DFT results

At the r2SCAN meta-GGA level, Ag2HgSnS4 in Pmn21 shows a formation enthalpy of -0.31 eV atom⁻¹.

According to HSE06 hybrid DFT, Zr2RuGe2 (zirconium ruthenium germanide) in P4/mbm (remark: doubtful: it includes the strain energy of another functional's geometry) has a formation enthalpy of -0.90 eV atom⁻¹.

At the HSE06 hybrid DFT level, ordered SrSnZn0.5Cd0.5Sb2 in Cm (remark: doubtful: it includes the strain energy of another functional's geometry) shows a formation enthalpy of -0.46 eV atom⁻¹.

At the MACE-MPA-0 (machine-learned potential) level, intermetallic Pt3Zn2 in R-3m shows a formation enthalpy of -0.39 eV atom⁻¹.

According to vdW-DF, ordered Ca2Mg0.5Cd0.5PAs in Cm has a formation enthalpy of -1.12 eV atom⁻¹.

At the HSE06 hybrid DFT level, TaNb2MoW12 in Fmmm (remark: doubtful: it includes the strain energy of another functional's geometry) shows a formation enthalpy of -0.05 eV atom⁻¹.

According to HSE06 hybrid DFT, Fe11Si in Cmmm (remark: doubtful: it includes the strain energy of another functional's geometry) has a formation enthalpy of 0.02 eV atom⁻¹.

According to HSE06 hybrid DFT, intermetallic Fe2Co5PtNi4 in P-1 (remark: doubtful: it includes the strain energy of another functional's geometry) has a formation enthalpy of -0.20 eV atom⁻¹.

At the HSE06 hybrid DFT level, Na2TiF6 in P-31m shows a formation enthalpy of -3.35 eV atom⁻¹.

At the r2SCAN meta-GGA level, intermetallic NbNi4Ag in F-43m shows a formation enthalpy of -0.12 eV atom⁻¹.

At the MACE-MPA-0 (machine-learned potential) level, PdCoSb4 (palladium cobalt antimonide) in P21/c shows a formation enthalpy of -0.23 eV atom⁻¹.

According to DFT-LDA, TiSiO4 in P-421m (remark: doubtful: it includes the strain energy of another functional's geometry) has a formation enthalpy of -3.22 eV atom⁻¹.

According to vdW-DF2, Ta2MoCrN4 (tantalum molybdenum chromium nitride) in P-6m2 (remark: doubtful: it includes the strain energy of another functional's geometry) has a formation enthalpy of -0.66 eV atom⁻¹.

According to DFT-LDA, TiNbSi4 (titanium niobium silicide) in C2/m (remark: doubtful: it includes the strain energy of another functional's geometry) has a formation enthalpy of -0.58 eV atom⁻¹.

According to DFT (PBEsol), Y3As2Bi in P-3m1 has a formation enthalpy of -1.36 eV atom⁻¹.

At the r²SCAN-L level, intermetallic Hf3Mn2Pd in P4/mmm (remark: doubtful: it includes the strain energy of another functional's geometry) shows a formation enthalpy of -0.36 eV atom⁻¹.

At the DFT (PBEsol) level, intermetallic Hf2ZnIn in P4/mmm shows a formation enthalpy of -0.20 eV atom⁻¹.

At the r²SCAN+D3(BJ) level, ordered Al0.5In1.5Cu in Fmm2 (remark: doubtful: it includes the strain energy of another functional's geometry) shows a formation enthalpy of 0.00 eV atom⁻¹.

According to PET-OMAD-S (machine-learned potential), ordered Ta0.5Nb0.5W in Fm-3m has a formation enthalpy of -0.04 eV atom⁻¹.

According to r2SCAN meta-GGA, GaSn2As in I-42d has a formation enthalpy of -0.08 eV atom⁻¹.

At the DFT (PBEsol) level, intermetallic Sc3Rh2 in P-3m1 shows a formation enthalpy of -0.73 eV atom⁻¹.

At the vdW-DF2 level, intermetallic Ti2AgCu3 in P3m1 (remark: doubtful: it includes the strain energy of another functional's geometry) shows a formation enthalpy of 0.15 eV atom⁻¹.

At the PET-MAD-S 1.6 (machine-learned potential) level, CuPt-ordered InP0.5As0.5 shows a formation enthalpy of -0.37 eV atom⁻¹.

At the DFT-LDA level, Bi2In6SbSe3 in C2/m shows a formation enthalpy of -0.24 eV atom⁻¹.

According to r²SCAN+rVV10, intermetallic Au4Ag3CdIn in Cm (remark: doubtful: it includes the strain energy of another functional's geometry) has a formation enthalpy of -0.14 eV atom⁻¹.

At the r²SCAN+rVV10 level, SnGeSTe in Pm shows a formation enthalpy of -0.26 eV atom⁻¹.

According to r²SCAN+rVV10, K2NiF4-type VSr2O4 (remark: doubtful: it includes the strain energy of another functional's geometry) has a formation enthalpy of -3.12 eV atom⁻¹.

At the PET-OMat-S (machine-learned potential) level, intermetallic Ti3MnCo4 in Im-3m shows a formation enthalpy of -0.35 eV atom⁻¹.

At the DFT (PBEsol) level, intermetallic LaAuAl6 in P4/mmm shows a formation enthalpy of -0.38 eV atom⁻¹.

At the rev-vdW-DF2 level, an isolated sheet of ordered In0.5Ga0.5S0.5Se0.5 in Cm (1 layer) shows a formation enthalpy of -0.44 eV atom⁻¹.

At the TM level, MnCdAl4O8 (manganese cadmium aluminum oxide) in F-43m shows a formation enthalpy of -2.59 eV atom⁻¹.

At the DFT-LDA level, K2CaBr4 (potassium calcium bromide) in C2/m shows a formation enthalpy of -2.15 eV atom⁻¹.